- Bi on Ti's site in amorphous Ti35Al15N50, mean over sites: r2SCAN meta-GGA (remark: not checked against measurements; a learned potential made the glass; some hops don't start from their lowest state; some hops differ from the host atom's; only 1 site gave a value; sites were chosen for an easy hop of the host's atom) binding energy to a neighbouring Ti vacancy (positive if they attract) 0.56 eV, activation energy of the vacancy hop relative to Ti's own (barrier difference less binding) -1.11 eV
- W_Ti substitutional defect in amorphous TiB2, mean over sites: r2SCAN meta-GGA (remark: not checked against measurements; a learned potential made the glass; some hops differ from the host atom's; sites were chosen for an easy hop of the host's atom) binding energy to a neighbouring Ti vacancy (positive if they attract) 0.04 eV, activation energy of the vacancy hop relative to Ti's own (barrier difference less binding) 0.91 eV
- Sb_Ti substitutional defect in amorphous Ti42Si8N50, mean over sites: PBEsol on r²SCAN geometries (remark: not checked against measurements; a learned potential made the glass; some hops differ from the host atom's; sites were chosen for an easy hop of the host's atom) binding energy to a neighbouring Ti vacancy (positive if they attract) 0.37 eV
- Zn on Ti's site in amorphous TiN, mean over sites: RPBE on r²SCAN geometries (remark: not checked against measurements; a learned potential made the glass; only 2 sites gave a value; sites were chosen for an easy hop of the host's atom) binding energy to a neighbouring Ti vacancy (positive if they attract) -0.14 eV
- Ta_Ti substitutional defect in amorphous Ti38B25N37, mean over sites: RPBE on r²SCAN geometries (remark: not checked against measurements; a learned potential made the glass; sites were chosen for an easy hop of the host's atom) binding energy to a neighbouring Ti vacancy (positive if they attract) 0.08 eV, barrier to hop into a neighbouring Ti vacancy 1.69 eV, activation energy of the vacancy hop relative to Ti's own (barrier difference less binding) 0.44 eV
- Pt_Ti substitutional defect in amorphous Ti42C17N41, mean over sites: PBEsol on r²SCAN geometries (remark: not checked against measurements; a learned potential made the glass; some hops differ from the host atom's; only 2 sites gave a value; sites were chosen for an easy hop of the host's atom) binding energy to a neighbouring Ti vacancy (positive if they attract) 0.35 eV, activation energy of the vacancy hop relative to Ti's own (barrier difference less binding) -0.78 eV
- Bi on Ti's site in amorphous Ti42Si8N50, mean over sites: PBEsol on r²SCAN geometries (remark: not checked against measurements; a learned potential made the glass; some hops differ from the host atom's; some hops don't start from their lowest state; only 2 sites gave a value; sites were chosen for an easy hop of the host's atom) binding energy to a neighbouring Ti vacancy (positive if they attract) 0.68 eV, activation energy of the vacancy hop relative to Ti's own (barrier difference less binding) -1.46 eV
- Hf_Ti substitutional defect in amorphous TiSi, mean over sites: PBEsol on r²SCAN geometries (remark: not checked against measurements; a learned potential made the glass; sites were chosen for an easy hop of the host's atom) binding energy to a neighbouring Ti vacancy (positive if they attract) 0.14 eV, barrier to hop into a neighbouring Ti vacancy 1.04 eV, activation energy of the vacancy hop relative to Ti's own (barrier difference less binding) -0.05 eV